Simulation summary

According to hybrid DFT (HSE06), a Si atom (bonded to 3 O at 1.55 to 1.58 Å; 2.5 Å from the defect's centre; 5.9 Å into the amorphous SiO2 from the interface) at an O vacancy (charge +2; 5.9 Å into the amorphous SiO2 from the interface) in a stack of amorphous Al2O3 on amorphous SiO2 (remark: one small model of the interface) has an intrinsic-atomic-orbital (IAO) charge of Si (ground state) of 1.91 e.
According to hybrid DFT (HSE06), a Si atom (bonded to 3 O at 1.63 to 1.65 Å and 1 Si at 2.39 Å; 1.8 Å from the defect's centre; 0.1 Å into the amorphous SiO2 from the interface) at a Si vacancy (charge 0; 0.6 Å into the Si from the interface) in a stack of SiO2 on Si(001) (model 3) (remark: one small model of the interface; includes a wider rearrangement of the stack; atoms move off their sites) has an intrinsic-atomic-orbital (IAO) charge of Si (ground state) of 1.47 e.